Within r²SCAN, La6InSn2 (space group P-62m) is found to have a net spin moment with SOC of 5.00 μB per formula unit.

Within r²SCAN, Ir2PdZn8 (space group Cmmm) is found to have a free-carrier plasma frequency of 4.80 eV, a root-mean-square Fermi velocity of 5.80 ×10⁵ m/s, a λ × ρ0 of 13.3 ×10⁻¹⁶ Ω m², a smallest intraband plasma frequency of 4.23 eV, a maximum Drude plasma frequency of 5.75 eV and a resistivity scaling figure of merit ρλ for the best axis of 9.00 ×10⁻¹⁶ Ω m².